Experimentally, GeTe (Fm-3m) has a density of 6.16 g/cm³ (cubic, 298 K). With r²SCANh, we obtain for rock-salt GeTe a calculated least direct gap of 0.40 eV, a density of 6.27 g/cm³ and an energy above competing phases of 81 meV/atom.